Task: estimate the r²SCAN + SOC result for Fr2LiLuCl6 [Fm-3m].
Answer: valence spin splitting 0.00 meV, valence spin splitting coefficient α 0.00 eV Å, conduction split off energy 0.19 eV, conduction spin splitting 0.00 meV and conduction spin splitting coefficient α 0.00 eV Å

Task: estimate the r2SCAN meta-GGA result for Sr2Rh5Ga4 [Fmmm].
Answer: bulk modulus 105 GPa

Task: estimate the r2SCAN meta-GGA result for Pd6PtAu2 [C2/m].
Answer: elastic constant (C46) -0.4 GPa

Task: estimate the r2SCAN meta-GGA result for ordered Ag2Te0.5Se0.5 [C2/c].
Answer: states at Fermi level with spin-orbit coupling 0.03 per eV per atom